Simulation summary

MACE-MPA-0 (machine-learned potential) predicts that CoI3 in R-3 (remark: doubtful: it includes the strain energy of another functional's geometry) has a ΔE$_f$ of -0.26 eV atom⁻¹.

PBEsol gives CsCl-type InLa a bulk modulus of 54 GPa.